Computed values

formula & symmetry & functional & bulk modulus B0 [GPa] & measured \\
\hline
Cs4Pb4BrCl11 & Pm & PET-OMAD-S+D3(BJ) (machine-learned potential) & 21 & - \\
Al3 As5 Ga1 In1 & #44 & PET-OMAD-S (machine-learned potential) & 64 & - \\
Cs2 Hg1 S1 Te1 & #26 & PET-MAD-S 1.6 (machine-learned potential) & 13 & - \\
LuGaAl6O12 & R3 & MACE-MPA-0 (machine-learned potential) & 209 & - \\
Ga1 In1 N12 Sc10 & #12 & PET-OMAD-S (machine-learned potential) & 196 & - \\
Al1 Ge1 Ni12 Si2 & #139 & SevenNet-0 (machine-learned potential) & 181 & - \\
Hg2 Se1 Te1 & #115 & PET-OMAD-S (machine-learned potential) & 45 & - \\
Al8 As1 P3 Sb4 & #119 & GGA-PBEsol & 66 & - \\
ScAlGa2O6 & Cm & MACE-MPA-0 (machine-learned potential) & 136 & - \\
Al1 O3 Sc1 & #161 & rigid-ion Morse (force field) & 211 & Al1 O3 Sc1 (GdFeO3-type perovskite, Pnma): bulk modulus 218 GPa (isothermal, from high-pressure compression) \\
Al1 As5 Ga4 & #160 & GGA-PBE & 62 & - \\
rock-salt LuS & #225 & GGA-PBE & 102 & - \\
cubic perovskite BaRuO3 & - & GGA-PBE & 152 & - \\
Ni4 Pt3 & #12 & MEAM (force field) & 221 & - \\
Hf3ZrN4 & C2/m & PET-OMat-S (machine-learned potential) & 249 & - \\
Al2 N5 Sc3 & #71 & GGA-PBE & 213 & - \\
O8 Pb1 Zr3 & #65 & SevenNet-0+D3(BJ) (machine-learned potential) & 178 & - \\
Br6 Cd2 Cs1 Rb1 & #225 & r2SCAN meta-GGA & 30 & - \\
O8 P1 V1 Y2 & #119 & GGA-PBEsol & 141 & - \\
CoIrNi2Si8 & R-3m & GFN1-xTB (tight binding) & 120 & - \\
Al2 Cl3 Ga2 P3 & #5 & GGA-PBEsol & 62 & - \\
Pb6S5Se & P2/m & MACE-MPA-0 (machine-learned potential) & 49 & - \\
Ge3 Si5 & #38 & PET-OMat-S (machine-learned potential) & 74 & - \\
Cd4 Mg1 S1 Se4 & #44 & GGA-PBEsol & 53 & - \\